First-principles data

CsCuF3 [I4/mcm], neutral H at an interstitial site (H_i), 30-atom cell, from the pure elements; PET-MAD-S 1.6 (machine-learned potential); ΔEf 0.1 eV
Ga4Al4P5As3 [Pmm2], neutral As self-interstitial (As_i), 32-atom cell, from the pure elements; DFT-LDA (remark: doubtful: it includes the strain energy of another functional's geometry); ΔEf 2.9 eV
Y8CSe3S4 [R-3m], neutral Y interstitial, 32-atom cell, from the pure elements; MS-B86bl (remark: doubtful: it includes the strain energy of another functional's geometry); ΔEf 5.1 eV
Ga6PAs4Sb [Cm], neutral Ga self-interstitial (Ga_i), 36-atom cell, from the pure elements; DFT (PBEsol) (remark: doubtful); ΔEf 1.8 eV
Nb2Pd9Zn [P4/mmm], neutral vacancy on the Nb sublattice (VNb), 24-atom cell, from the pure elements; hybrid DFT (HSE06) (remark: doubtful: it includes the strain energy of another functional's geometry); ΔEf 2.9 eV
Zn2PBr [I-42d], neutral H at an interstitial site (H_i), 32-atom cell, from the pure elements; r2SCAN+D3(BJ) (remark: doubtful: it includes the strain energy of another functional's geometry); ΔEf 1.8 eV
TaWSe3Te [Imm2], neutral Se vacancy (site 2 of 3), 24-atom cell, from the pure elements; hybrid DFT (HSE06) (remark: doubtful: it includes the strain energy of another functional's geometry); ΔEf 3.6 eV
Ba3Sr2Al5Sn [P-6m2], neutral Sr vacancy, 33-atom cell, from the pure elements; hybrid DFT (HSE06) (remark: doubtful: it includes the strain energy of another functional's geometry); ΔEf 1.4 eV
Ti2Al [P-62m], neutral vacancy on the Ti sublattice (VTi) (next to 6 Al and 6 Ti), 36-atom cell, Al-rich; DFT (r2SCAN); ΔEf 2.6 eV
Sc2HfSiO7 [Cm], neutral vacancy on the Hf sublattice (VHf), 44-atom cell, from the pure elements; DFT (PBEsol); ΔEf 16.9 eV
TiCoNiZn [F-43m], neutral Zn-on-Ti antisite, 32-atom cell, from the pure elements; DFT (PBEsol); ΔEf 0.9 eV
Hf3ZrN4 [P-6m2], neutral vacancy on the Zr sublattice (VZr), 32-atom cell, from the pure elements; AM05 (remark: doubtful: it includes the strain energy of another functional's geometry); ΔEf 4.5 eV
HfCr2Al5 [C2/m], neutral antisite Hf on the Al sublattice (HfAl) (next to 8 Al and 4 Hf), 32-atom cell, from the pure elements; r2SCAN+SOC (remark: doubtful: it includes the strain energy of another functional's geometry); ΔEf 1.1 eV
Zr5C4N [Immm], neutral antisite N on the C sublattice (NC) (site 1 of 2), 30-atom cell, from the pure elements; DFT-LDA (remark: doubtful: it includes the strain energy of another functional's geometry); ΔEf -2.9 eV
LaFeRuGe2 [I-4m2], neutral Ge vacancy, 25-atom cell, from the pure elements; DFT (r2SCAN) (remark: doubtful: the cells may be in different spin or electronic states, so their differences needn't come from the stated change); ΔEf 1.3 eV
Ga8P3As5 [Cm], neutral vacancy on the As sublattice (VAs) (site 2 of 5), 32-atom cell, from the pure elements; hybrid DFT (HSE06) (remark: doubtful: it includes the strain energy of another functional's geometry); ΔEf 3.4 eV
Ta2Pd9Ga [P4/mmm], neutral vacancy on the Ta sublattice (VTa), 24-atom cell, from the pure elements; MACE-MPA-0 (machine-learned potential); ΔEf 1.7 eV
InGa3TeSe3 [P1], neutral vacancy on the Ga sublattice (VGa) (site 5 of 6), 32-atom cell, from the pure elements; rVV10 (remark: doubtful); ΔEf 2.1 eV
Ti3In [Fm-3m], neutral N at an interstitial site (N_i), 32-atom cell, Ti-rich; MACE-MPA-0 (machine-learned potential); ΔEf -3.0 eV
Sb3AsTe3 [C2/m], neutral As vacancy, 42-atom cell, from the pure elements; TM (remark: doubtful: it includes the strain energy of another functional's geometry); ΔEf 1.6 eV
In7GaSe4S4 [P1], neutral Se self-interstitial (Se_i), 32-atom cell, from the pure elements; PET-OMat-S+D3(BJ) (machine-learned potential); ΔEf 1.3 eV
In6NP5 [P3m1], neutral N-on-In antisite (site 1 of 6), 36-atom cell, from the pure elements; SevenNet-l3i5 (machine-learned potential); ΔEf 2.9 eV
LiYS2 [I41/amd], neutral antisite Li on the Y sublattice (LiY), 32-atom cell, from the pure elements; DFT (PBEsol); ΔEf 5.7 eV
HfVS2Se2, neutral Hf vacancy in a sheet, 36-atom cell, from the pure elements; DFT (PBEsol); ΔEf 5.6 eV
Sc6NbO12 [R-3], neutral antisite Nb on the Sc sublattice (NbSc), 38-atom cell, from the pure elements; DFT (r2SCAN); ΔEf -3.2 eV
Hf6TiC5N2 [Cm], neutral N vacancy (next to 6 Hf), 42-atom cell, from the pure elements; TM (remark: doubtful: it includes the strain energy of another functional's geometry); ΔEf 3.4 eV
In4GaPSb4 [Cm], neutral vacancy on the Sb sublattice (VSb) (site 4 of 4), 30-atom cell, from the pure elements; hybrid DFT (HSE06) (remark: doubtful: it includes the strain energy of another functional's geometry); ΔEf 3.0 eV
BiSb2Te4 [R-3m], neutral vacancy on the Te sublattice (VTe) (6-fold site), 28-atom cell, from the pure elements; rev-vdW-DF2 (remark: doubtful: it includes the strain energy of another functional's geometry); ΔEf 0.1 eV
SnGe13 [R3m], neutral H at an interstitial site (H_i), 42-atom cell, Sn-rich; PET-OMat-S (machine-learned potential); ΔEf 1.1 eV
Nb4AlC2As [P-6m2], neutral Al interstitial, 32-atom cell, from the pure elements; SG4; ΔEf 1.2 eV
GaBAs2 [Fmm2], neutral Ga-on-B antisite (site 1 of 2), 32-atom cell, from the pure elements; DFT (r2SCAN); ΔEf -0.6 eV
MgBi2Te4 [R-3m], neutral vacancy on the Bi sublattice (VBi), 28-atom cell, from the pure elements; rVV10 (remark: doubtful); ΔEf 2.6 eV